First-principles data

Mg2Au3Zn3 (space group Amm2) by DFT-PBEsol (remark: without LO-TO splitting) → highest phonon wavenumber at q = 0 (without LO–TO splitting) 300 cm^-1
Cd2AgSn (space group F-43m) by DFT (LDA) → average volume per atom 20.5 A^3/atom
TiSiO4 (titanium orthosilicate) (space group F-43m) by SevenNet-l3i5 (machine-learned potential) → B_0 105 GPa
Ni3In (space group P63/mmc), under biaxial strain of +1.5% in the (11-20) plane by AM05 → DOS near E_F (about ±0.2 eV) 1.206 states/eV per atom, spin polarisation near the Fermi level -35.89 %, maximum local spin moment 0.174 μ_B
211 MAX phase vanadium aluminum carbide, +4.5% strain along [1-100], no Poisson relaxation by optB88-vdW → DOS near E_F (about ±0.2 eV) 0.643 states/eV per atom, energy relative to the unstrained structure 23.25 meV atom⁻¹, uniaxial stress σ (positive in tension) 12.73 GPa
InNbF6 (space group Fm-3m) by SevenNet-0 (machine-learned potential) → average volume per atom 26.3 A^3/atom
PbB2SiO6 (space group R-3), keeping the PbB2GeO6 lattice by DD-r2SCANH → calculated minimum vertical band gap 7.224 eV
ZnAlBO4 (space group I-4), under biaxial strain of -1.6% in the (001) plane by DFT-r2SCAN → energy relative to the unstrained structure 3.205 meV atom⁻¹, mean in-plane stress σ_∥ (positive = tensile) -3.161 GPa